Simulation summary

Calculations on Ba3Pd8 in R3m, no. 160 with BEEF-vdW yield a magnetization M of 0.00 μB/atom.
Calculations on GaOCl in P4/nmm, no. 129 with HSE06+D3 yield a magnetization M of 0.00 μB/atom.
With r²SCAN+rVV10, we obtain for LiSrVS4 in I-4 a magnetization M of 0.00 μB/atom.
With r²SCAN+rVV10, we obtain for TlLaSe2 in R-3m, no. 166 a magnetization M of 0.00 μB/atom.
Calculations on Mn7Al10Pb2 in P4/nmm, no. 129 with r2SCAN (remark: the magnetic order is undecided) yield a magnetization M of 0.00 μB/atom.
Calculations on AuZr5N3 in P4/mmm, no. 123 with PBE yield a magnetization M of 0.00 μB/atom.
Calculations on Ca2Co4Al9Si5 in P-3m1, no. 164 with r2SCAN yield a magnetization M of 0.00 μB/atom.
Calculations on TaO(PO4) in P4/n with r²SCAN+rVV10 yield a magnetization M of 0.00 μB/atom.
With r²SCAN+rVV10, we obtain for RbPaO3 in Pm-3m a magnetization M of 0.00 μB/atom.
Calculations on In in I4/mmm, no. 139 with PBE yield a magnetization M of 0.00 μB/atom.
With r2SCAN, we obtain for Rb2CdHfO4 in P2/m, no. 10 a magnetization M of 0.00 μB/atom.
With r2SCAN, we obtain for Li2RaBaH6 in Fm-3m, no. 225 a magnetization M of 0.00 μB/atom.
With PBE, we obtain for HfSiTe in Cmcm, no. 63 a magnetization M of 0.00 μB/atom.
Calculations on NaMgSbO4 in P-1, no. 2 with r2SCAN yield a magnetization M of 0.00 μB/atom.
Calculations on MgPd2Ga in Fm-3m with r2SCAN yield a magnetization M of 0.00 μB/atom.
Calculations on TlTeF5 in Pbcm with r2SCAN yield a magnetization M of 0.00 μB/atom.
Calculations on KAc2Pd2Pt in Cmcm, no. 63 with r²SCAN+rVV10 yield a magnetization M of 0.00 μB/atom.
Calculations on Ba2CaCrO6 in Fm-3m, no. 225 with r²SCAN+U yield a magnetization M of 0.00 μB/atom.
Calculations on Li8HgCd3Cl16 in P2/m with r²SCAN+rVV10 yield a magnetization M of 0.00 μB/atom.
Calculations on FeCoAlSi in F-43m with r2SCAN yield a magnetization M of 0.00 μB/atom.
Calculations on UVO5F in C2/m, no. 12 with r2SCAN yield a magnetization M of 0.00 μB/atom.
With r²SCAN+rVV10, we obtain for SrSnS2 in P21/m, no. 11 a magnetization M of 0.00 μB/atom.
Calculations on CsPaO3 in Fd-3m, no. 227 with r²SCAN+rVV10 yield a magnetization M of 0.00 μB/atom.
With r2SCAN, we obtain for La2Pt2InSnGe2 in Immm, no. 71 a magnetization M of 0.00 μB/atom.